Q: What does HSE06 on r²SCAN geometries give for an O atom (bonded to 2 In, 1 Ga and 1 Zn; 3.84 Å from the defect) at an O vacancy (charge +2; the missing O was bonded to 2 In and 2 Ga; nearest metals Ga at 2.0 Å, Ga at 2.3 Å, In at 2.5 Å, In at 2.5 Å and Ga at 3.0 Å) in amorphous InGaZnO4 cooled from the melt at 3 K/ps (remark: such values missed their lab check; a learned potential made the glass)?
A: The quadrupole coupling C_Q of ¹⁷O is 2.60 MHz.